At the HSE06-D3(BJ)//r²SCAN+rVV10 level, the reaction O-Ti(OMe)3* + H2O → O-Ti(OH)(OMe)2* + MeOH (co-reactant's ligand exchange; following O-H* + Ti(OMe)4 → O-Ti(OMe)3* + MeOH; the grafted Ti is bonded to one O and one OH of the surface) on OH-terminated α-cristobalite SiO2(101) with 4.9 OH nm⁻² as single silanols (1.63 nm² cell) (remark: not checked against measurements) shows an adsorption energy before reaction (negative if bound) of -0.74 eV, a reaction energy (from the separated reactants to the separated products) of 0.06 eV, a reaction energy (from the separated reactants to the separated products, at the best site found) of 0.12 eV, a reaction energy (from the separated reactants to the adsorbed products, before desorption) of -0.61 eV and a desorption energy of the gaseous product of 0.67 eV.

At the HSE06 level, an interstitial Cl atom in zinc blende cadmium telluride (space group F-43m, #216) (with the pure elements as reservoirs) (remark: a lower state may be missing; not checked against measurements) shows a formation energy with Fermi level in mid gap of 0.50 eV, a most stable charge with Fermi level in mid gap of -1 e, a formation energy with Fermi level at valence band top (charge +1) of -0.04 eV and a formation energy with Fermi level at valence band top (charge -1) of 1.29 eV.

At the RPBE on r²SCAN geometries level, one impact of a neutral 50 eV Ar atom on bare Cu(111) (incident at 55° from the normal, on a line that passes 1.03 Å from Cu at the top and 1.82 Å from Cu at the top, slab at 0 K, at the moment of the greatest force on the projectile) (remark: not checked against measurements; one trajectory, not a mean) shows a potential energy (relative to the slab at rest and the projectile far away) of 14.60 eV.

According to r²SCAN ΔSCF on HSE06 geometries, a Ga atom (bonded to 1 F at 1.78 Å and 3 N at 1.93 to 1.95 Å; bonded to the added F; 0.8 Å into the GaN from the interface at the Ga face (0001) of GaN) at a Ga dangling bond (backed by three N) with added F (charge 0; at the interface at the Ga face (0001) of GaN) in a stack of SiO2/GaN structure with polar interfaces (remark: atoms' shifts narrowly missed their lab check; one small model of the interface) has a core-level Ga 2p binding-energy shift (relative to the same atom without the defect) of 0.41 eV.

According to r2SCAN, an In atom (bonded to 6 O; 3.02 Å from the defect) at an O vacancy holding one H (charge -1; as H on metal; the missing O was bonded to 2 In and 1 Ga; nearest metals Ga at 1.5 Å, In at 2.0 Å, In at 2.6 Å, In at 3.2 Å and Ga at 3.2 Å) in a-InGaO (In:Ga = 2:1) (remark: not checked against measurements; a learned potential made the glass; it may ionize in a larger cell; metals trap two of the electrons, and in HSE06 such forms are almost never as stable as charge +1; without the cell's charged background, about 0.2 eV higher per unit of positive charge; with the core hole its sign may differ) has an initial-state In 1s binding-energy shift (relative to its element's mean in the defect-free film) of -0.07 eV and an initial-state In 1s binding-energy shift (relative to the same atom without the defect) of 0.09 eV.

At the r²SCAN molecular dynamics level, the recoil ejection of GeF2 from the surface of surface obtained by adding 6.3 HF units per nm² to clean Ge(100) with p(2×2) dimer buckling (kick along the outward normal to the group GeF2 as a whole, which has 2 Ge-Ge bonds to the surface and whose Ge lies 3.38 Å below the highest atom, 1.28 nm² cell at 0 K, one trajectory after a recoil of 3.928 eV) shows a rise of the GeF2 (at 391.3 fs) of 3.51 Å, a rise of the GeF2 (at 470.8 fs) of 4.00 Å and a rise of the GeF2 (at 557.8 fs) of 4.50 Å.

According to HSE06, Si on Hf's site next to Zr on Hf's site in HfO2 (space group Pca21) (charge +1, spin 1/2, about C1 symmetry) (remark: the electron may be partly the host's own) has a net spin on all the Hf atoms of -0.01 electrons, a net spin on all the O atoms of 1.02 electrons, a net spin on all the Si atoms of -0.01 electrons and a net spin on all the Zr atoms of 0.00 electrons.

According to r2SCAN, a missing C atom paired with F on the C site in 4H-silicon carbide (4H polytype, charge +2, C1 symmetry, atom: the defect's F, with 2 Si as neighbours) has an on-site force constant (stiffest axis, with all other atoms held) of 6.70 eV/Å², an on-site force constant (middle axis, with all other atoms held) of 5.17 eV/Å² and an on-site force constant (softest axis, with all other atoms held) of 4.15 eV/Å².

According to HSE06, a missing In atom paired with a P antisite on the In site in ZB indium phosphide (charge 0, spin 1/2, about Cs symmetry, nucleus: P with 4 In at 2.56 to 2.58 Å, 4.07 Å from the atom with the most spin, mean of 2 alike) (remark: a lower, rearranged state exists; the isotropic part lacks core polarization) has a principal ³¹P hyperfine value (smallest in size) of 18.9 MHz, a principal ³¹P hyperfine value (middle in size) of 19.5 MHz and a principal ³¹P hyperfine value (largest in size) of 64.0 MHz.

According to r²SCAN+rVV10//rev-vdW-DF2, SiH3N(CH3)2 adsorbed on Si-terminated Mo3Si(110) precovered with 14.8 F per nm² (1.35 nm² cell) (remark: the same calculation in rev-vdW-DF2 missed its lab check on clean surfaces; the surface itself rearranges; the layer rearranges into a lower form than its reference; an adsorbed state may be short-lived; it may split as it lands; may include a further rebuilding of the surface) has an adsorption energy (negative if bound) of -0.67 eV.

According to HISS, fluorine incorporated in place of oxygen in an amorphous oxide of In, Ga and Zn in the atomic ratio 3:1:1 (at an O site originally bonded to In at 2.06 Å, In at 2.06 Å, In at 2.17 Å, Fermi level at the conduction band minimum, against ½F2 and ½O2) (remark: a learned potential made the glass; not checked against measurements; one site in one model; it settled at another place or with other bonds; includes a lasting rearrangement of the glass) has a formation energy (charge +1) of -1.63 eV.

According to r²SCAN+rVV10, an α-In2Se3-structured GaInSe2Te monolayer ordered Se-Ga-Te-In-Se from its bottom face (relaxed from a polar start, fourfold metal below and sixfold above) (remark: not checked against measurements; rough, as the gap is nearly or fully closed; another form is lower than the polar one) has a Ga-Se distance (Ga with 4 neighbors) of 2.53 Å, a Ga-Te distance (Ga with 4 neighbors) of 2.54 Å, a In-Se distance (In with 6 neighbors) of 2.67 Å and a In-Te distance (In with 6 neighbors) of 3.00 Å.